Calculated properties

We ran DFT (PBE) on the Ti_Zr defect (next to 6 Hf and 6 Zr) in Hf₂Zr₃Pb (P-6m2, no. 187) (doped with 16.7% titanium) and found that its density of states within about 0.4 eV of the Fermi level is 0.939 states/eV per atom.

When the V_Ni× defect in MnFeNi (P3m1, no. 156) (calculated in a cell of 27 atoms) is calculated with r2SCAN meta-GGA (remark: doubtful: the cells may be in different spin or electronic states, so their differences needn't come from the stated change), the density of states within about 0.4 eV of the Fermi level is 0.892 states/eV per atom, the spin polarisation near the Fermi level is -21.86 %, the net spin moment of the cell is 56.99 μB and the largest spin moment on one atom is 2.860 μB.

We ran DFT (PBEsol) on the Ag_Cu defect in CuAl₂ (P-3m1, no. 164) (substituted fraction x = 1/9) (remark: doubtful) and found that its density of states within about 0.4 eV of the Fermi level is 0.254 states/eV per atom.

When a neutral Ca vacancy in CaMgHf2P4 (P4/mmm) (32-atom cell) is calculated with DFT (PBE), the density of states within about 0.4 eV of the Fermi level is 0.387 states/eV per atom.

When MoAlB MAB phase is calculated with DFT (PBEsol), the density of states within about 0.4 eV of the Fermi level is 0.223 states/eV per atom.

We ran DFT-LDA on Pt₂NiCu₉ (P4/mmm, no. 123) (remark: doubtful) and found that its density of states within about 0.4 eV of the Fermi level is 0.465 states/eV per atom.

When the V_N× defect (site 2 of 3) in Hf₃ZrCN₃ (Pmm2, no. 25) (calculated in a cell of 32 atoms) is calculated with r2SCAN meta-GGA, the density of states within about 0.4 eV of the Fermi level is 0.282 states/eV per atom.

When the Ta_Sn× defect in Ta₃SnS₆ (P6₃/mcm, no. 193) (calculated in a cell of 40 atoms) is calculated with DFT-LDA, the density of states within about 0.4 eV of the Fermi level is 0.287 states/eV per atom.

We ran DFT (PBEsol) on the V_Y× defect in Y₂AlSi₂ (C2/m, no. 12) (biaxial ε∥ = +1.5% on (001), 35 atoms/cell) and found that its density of states within about 0.4 eV of the Fermi level is 0.497 states/eV per atom.

We ran DFT (PBEsol) on N substituting for O (6-fold site) in SrCu2O3 (Pmmn) (8.33% N) and found that its density of states within about 0.4 eV of the Fermi level is 0.353 states/eV per atom.

We ran PBE+D3 on the In_Sn defect in AuCuSnBi (P3m1, no. 156) (substituted fraction x = 1/9) and found that its density of states within about 0.4 eV of the Fermi level is 0.373 states/eV per atom.

When the V_Si× defect in GeSiCSn (R3m, no. 160) (calculated in a cell of 28 atoms) is calculated with DFT-LDA, the density of states within about 0.4 eV of the Fermi level is 0.191 states/eV per atom.

When the Co_Fe defect in Fe (Cmcm, no. 63) (12.5% Co-doped, under +1.5% (10-10) epitaxial strain) is calculated with LDA (VWN) (remark: doubtful), the density of states within about 0.4 eV of the Fermi level is 1.510 states/eV per atom.

When the Hᵢ× defect in B2 ZrRu (Pm-3m, no. 221) (calculated in a cell of 32 atoms) is calculated with DFT (PBE), the density of states within about 0.4 eV of the Fermi level is 0.391 states/eV per atom.

We ran vdW-DF-cx on the Ta_Hf defect in Al₄Hf₂C₅ (C2/m, no. 12) (substituted fraction x = 1/6) and found that its density of states within about 0.4 eV of the Fermi level is 0.145 states/eV per atom.

We ran r2SCAN meta-GGA on Fe4Ni (Fmmm) and found that its density of states within about 0.4 eV of the Fermi level is 0.736 states/eV per atom, its spin polarisation near the Fermi level is -64.04 % and its largest spin moment on one atom is 2.794 μB.

We ran optB88-vdW on the Pb_Mo defect in C11b MoGe₂ ((001)-oriented, in-plane biaxial strain of +1%, 1 of 9 sites doped) and found that its density of states within about 0.4 eV of the Fermi level is 0.327 states/eV per atom.

We ran MS2 on the La_Sr defect in SrAg₂ (Imma, no. 74) (doped with 25% lanthanum) and found that its density of states within about 0.4 eV of the Fermi level is 0.504 states/eV per atom.

We ran DFT (PBEsol) on the V_B× defect in MnB₂ (P6/mmm, no. 191) (calculated in a cell of 24 atoms) and found that its density of states within about 0.4 eV of the Fermi level is 0.342 states/eV per atom, its net spin moment of the cell is 0.000 μB and its largest spin moment on one atom is 2.064 μB.

We ran rev-vdW-DF2 on the In_Sn defect in α-SnO (P4/nmm, no. 129) (substituted fraction x = 1/16) and found that its density of states within about 0.4 eV of the Fermi level is 0.095 states/eV per atom.

When the Al_Ir defect in pyrite-type IrO₂ (doped with 12.5% aluminum) is calculated with DFT-LDA, the density of states within about 0.4 eV of the Fermi level is 0.560 states/eV per atom.

We ran r2SCAN meta-GGA on the As_Si defect (next to 2 Ni, 3 Si and 4 Ti) in Ti₃NiSi₄ (Pm, no. 6) (doped with 25% arsenic) and found that its density of states within about 0.4 eV of the Fermi level is 0.545 states/eV per atom.

We ran optB88-vdW on HfScW2Mo2 (Imm2) and found that its density of states within about 0.4 eV of the Fermi level is 0.802 states/eV per atom.

When Ru substituting for Co (6-fold site) in Ti4Co7Ge6 (Im-3m) (14.3% Ru) is calculated with PW91 (remark: doubtful: the average over energy may be far from the value at the Fermi level itself, and can even change the other way), the density of states within about 0.4 eV of the Fermi level is 0.487 states/eV per atom.